First-principles data

Task: estimate the DFT (PBE) result for a 2D slab of aluminum antimonide (uniaxial strain εyy = +1.5%, y in-plane and ⊥ shortest lattice vector) (remark: doubtful).
Answer: strain energy -0.974 meV/atom

Q: What does DFT (PBE) give for GeSc2Te4 in #119?
A: The D_calc is 5.430 g/cm3, the mean nearest-neighbour (NN) spacing is 2.916 Å, the lattice parameter a is 5.922 Å, the c lattice constant is 11.74 Å and the mean bond length between the Sc site and its 6 nearest neighbours is 2.944 Å.